First-principles data

Q: What does HSEsol give for NbV2Cr21 [C2/m, monoclinic] (remark: doubtful: it includes the strain energy of another functional's geometry)?
A: The alloy formation enthalpy from the P4/mmm parent compounds VCr7 and NbCr7 is 3.555 meV per atom.